| compound | case | theory | remark | interatomic distance between bonded Al and C atoms [Å] | interatomic distance between bonded Al and Cl atoms [Å] | shortest Al–Co bond length to the surface [Å] | distance from Al to the farthest surface Co atom bonded to it [Å] | height along the surface normal, measured from the adsorbate-free slab's topmost heavy atom [Å] |
|---|---|---|---|---|---|---|---|---|
| clean Co(0001) | Al atom (bonded to C and Cl, and to 3 Co of the surface) of intact adsorbed AlMe2Cl, surface coverage 1.19 nm⁻² | r2SCAN+rVV10 | partly dissociated, with a bond stretched by over 18%; at best metastable, as a reacted form is lower | 1.94 | 2.38 | 2.38 | 2.51 | 2.0 |